1. monoclinic Al₁₂As₉SbP₂ (Pm, #6), -1.2% biaxial strain in the (010) plane: DFT-PBE atomic volume 23.1 Å³ per atom
2. orthorhombic WCrGe₂Si₂ (Amm2, #38), +2% biaxial strain in the (100) plane: DFT (r2SCAN) DOS near E_F (about ±0.2 eV) 0.102 states/eV per atom, elastic strain energy 15.29 meV atom⁻¹, average in-plane stress (tensile positive) 8.616 GPa
3. TaCo2 (Fd-3m): PET-OMat-S (machine-learned potential) polycrystalline longitudinal sound velocity 5.292 km/s, v_t (polycrystal) 2.964 km/s, Debye temperature from elastic constants 421.8 K
4. cubic AuGa₂ (Fm3̄m, #225): DFT-PBE DOS near E_F (about ±0.2 eV) 0.312 states/eV per atom, average electron speed at the Fermi level 11.17 10⁵ m/s